Computed values

When CaMg3Cu3 (P63/m) is calculated with HSE03, the N(E) within ~0.4 eV of EF is 0.323 states/eV per atom. When La2PbGe2 (P4/mbm) is calculated with MS-PBEl, the N(E) within ~0.4 eV of EF is 0.432 states/eV per atom. When FePd3 (P63/mmc) is calculated with HSE06 hybrid DFT, the N(E) within ~0.4 eV of EF is 0.374 states/eV per atom, the spin polarization P close to the Fermi level is -37.58 % and the max. atomic spin moment ms is 3.818 Bohr magnetons. Experimentally, FePd3 (Pm-3m) has an ordered moment of 2.86 μB (for Fe, ordered alloy, neutron diffraction). We ran GGA-PBEsol on Cu substituting for Ag in La3Ag2Al7 (R-3m) (1 in 8) and found that its N(E) within ~0.4 eV of EF is 0.419 states/eV per atom. We ran GGA-PBEsol on a substitutional Cd impurity at the In site in In4Ga3AlSe8 (P-42m) (1 of 8 replaced) and found that its N(E) within ~0.4 eV of EF is 0.169 states/eV per atom. We ran GGA-PBEsol on CaMgIn (I4/mmm) and found that its N(E) within ~0.4 eV of EF is 0.679 states/eV per atom. When Sb substituting for As (site 2 of 2) in Ca8As5S (I-4) (1 in 10) is calculated with r2SCAN+SOC, the N(E) within ~0.4 eV of EF is 0.430 states/eV per atom. We ran r2SCAN meta-GGA on a substitutional Cu impurity at the Mg site in Mg2Pb (Fm-3m) (1 of 16 replaced) and found that its N(E) within ~0.4 eV of EF is 0.143 states/eV per atom. When Fe3AlSi2 (P6/mmm) is calculated with optPBE-vdW, the N(E) within ~0.4 eV of EF is 0.654 states/eV per atom, the spin polarization P close to the Fermi level is -54.51 % and the max. atomic spin moment ms is 1.379 Bohr magnetons. We ran HISS on the neutral Al vacancy (next to 4 Co and 4 Ni) in Co2PtNi2Al5 (P4mm) (supercell size: 40 atoms) and found that its N(E) within ~0.4 eV of EF is 0.227 states/eV per atom. When Li substituting for Al in TaCo2Al (Fm-3m) (1 in 8) is calculated with GGA-PBEsol, the N(E) within ~0.4 eV of EF is 0.547 states/eV per atom, the spin polarization P close to the Fermi level is 16.47 %, the cell spin magnetic moment is 13.69 Bohr magnetons and the max. atomic spin moment ms is 0.912 Bohr magnetons. When a substitutional Sb impurity at the Ir site in CaIrO3 (Cmcm) (1 of 6 replaced) is calculated with r2SCAN+rVV10, the N(E) within ~0.4 eV of EF is 0.415 states/eV per atom. When Sb3Te2 (R-3m) is calculated with r2SCAN-L, the N(E) within ~0.4 eV of EF is 0.523 states/eV per atom. When a substitutional Ga impurity at the Ni site in δ-Al3Ni2 (P-3m1) (1 of 12 replaced) is calculated with r2SCAN meta-GGA, the N(E) within ~0.4 eV of EF is 0.226 states/eV per atom. When TiPtS4 (P-3m1) is calculated with r2SCAN+D3(BJ), the N(E) within ~0.4 eV of EF is 0.145 states/eV per atom. We ran r2SCAN meta-GGA on Ti4MoCu3 (P4/mmm) and found that its N(E) within ~0.4 eV of EF is 0.863 states/eV per atom, its spin polarization P close to the Fermi level is 4.76 % and its max. atomic spin moment ms is 0.765 Bohr magnetons.